Calculated properties

Q: What does DFT (r2SCAN) give for rhombohedral Hf4Nb2N5 in R-3m?
A: The energy of formation is -1.61 eV per atom.

Task: estimate the DFT-PBEsol result for triclinic Na3ZnMnO5 in P1.
Answer: energy of formation -1.54 eV per atom